DFT results

compound; case; theory; remark; vertical charge transition level above the Si VBM (charge -1 → 0) [eV]; E_rel (q: -1 → 0, after the vertical transition) [eV]; mass-weighted displacement ΔQ between charge states 0 and -1 [amu^½ Å]
interstitial H in the Si4O5N2/Si(001) interface region; Δz = 8.2 Å into Si from interface 2, 2 Si bonded in the +1 state, 1 Si in the -1 state; hybrid DFT (HSE06); "one site in one model; a metastable level; this method missed its lab check; includes rebonding"; 0.39; 0.37; 4.9